RPBE//rev-vdW-DF2 gives the elementary step SiHCl₃* + * → SiHCl₂* + Cl* on NbSi₂(101̄2) with Si termination (remark: the path may rise further; only an estimate, as no saddle converged) a transition-state energy referenced to the vapour-phase reactant of 0.49 eV.
PBEsol gives the Σ9 (114)[1-10] symmetric tilt grain boundary in bcc W (remark: not checked against measurements) an interfacial work of separation of 5.66 J/m².
rev-vdW-DF2 predicts that diffusion of subsurface B toward the stepped Mo(321) surface (initial state: most stable subsurface site down to 2.15 Å, final state: most stable surface site, 1.8 B atoms nm⁻²) (remark: not checked against measurements) has a zero-point-exclusive overall barrier height of 1.12 eV, a zero-point energy (ZPE) contribution to the activation barrier of -0.04 eV and a preexponential factor A at 300 °C of 1e+13 s⁻¹.
r2SCAN gives Zr on Hf's site next to interstitial O in monoclinic HfO2 (P21/c) (charge -2) a 2-atom average QTAIM charge for the lower-valued of 2 kinds of O site 3.0 Å from the defect centre of -1.33 e, a Bader charge of one O atom 3.0 Å from the defect center (higher value of the 2 types at that distance) of -1.28 e, a Bader atomic charge at a single Hf site (distance to defect centre: 3.1 Å) of 2.65 e, a Bader atomic charge at a single O site (distance to defect centre: 3.1 Å) of -1.36 e, a Bader atomic charge at a single O site (distance to defect centre: 3.2 Å) of -1.34 e and a Bader atomic charge at a single O site (distance to defect centre: 3.3 Å) of -1.34 e.
RPBE gives gallium(III) nitride (GaN) (P6₃mc, #186) (wurtzite, uniaxial compression along [101̄0], all other stress components relaxed) a compressive true stress σ_true at 20% compressive strain of 30.7 GPa.
HSE06 predicts that a substitutional B impurity at the Si site neighboring H at an interstitial site in alpha-quartz silicon dioxide (P3₂21, #154) (charge +1, spin 1/2, about C1 symmetry, nucleus: H with 1 O at 0.98 Å, part of the defect, 2.92 Å from the atom with the most spin) (remark: HSE06, which gave the structure, may spread the hole too far) has an eigenvalue of A(¹H) closest to zero of -1.41 MHz, a ¹H hyperfine parameter A_2 (principal values ordered by magnitude) of -3.33 MHz and a largest-magnitude principal value of the ¹H hyperfine tensor of 5.02 MHz.
r²SCAN + T-matrix and Boltzmann transport predicts that O at a substitutional site in diamond (carbon) (charge q = 0, 2S = 2, n_def = 1×10²⁰ cm⁻³) (remark: this method missed its lab check; leaves out scattering by the defect's spin or reorientation) has a defect contribution to the mean phonon scattering rate at 4 THz of 0.28 ns⁻¹, a defect contribution to the mean phonon scattering rate at 6 THz of 1.7 ns⁻¹, a defect contribution to the mean phonon scattering rate at 8 THz of 6.9 ns⁻¹, a defect contribution to the mean phonon scattering rate at 12 THz of 130 ns⁻¹, a defect contribution to the mean phonon scattering rate at 16 THz of 150 ns⁻¹ and a defect contribution to the mean phonon scattering rate at 24 THz of 110 ns⁻¹.
HSE06 ΔSCF on r²SCAN geometries gives a metal with a share of the trapped electrons at interstitial H (charge -1; with two electrons trapped on metals) in a-InGaZnO₄ model prepared by cooling at 3 K/ps (remark: not checked against measurements; a learned potential made the glass; without the cell's charged background, about 0.2 eV higher per unit of positive charge; some sites may ionize in a larger cell; some sites aren't minima in HSE06; most sites include a lasting rearrangement of the glass; most sites are probably less stable than at charge +1) a mean In 3d core-level binding-energy shift over 28 In sites (relative to the In mean in the defect-free film) of -0.54 eV, a lower end of the range of In 3d binding-energy shifts ΔE_b at 28 In sites (zero at the In mean of the film without defects) of -1.46 eV, a maximum ΔE_B(In 3d) over 28 In-occupied sites, referenced to the mean for In in the defect-free film of -0.08 eV, a mean In 3d core-level binding-energy shift over the 6 sites bonded to 3 O (relative to the In mean in the defect-free film) of -0.56 eV, a mean In 3d core-level binding-energy shift over the 16 sites bonded to 4 O (relative to the In mean in the defect-free film) of -0.49 eV and a mean In 3d core-level binding-energy shift over the 6 sites bonded to 5 O (relative to the In mean in the defect-free film) of -0.68 eV.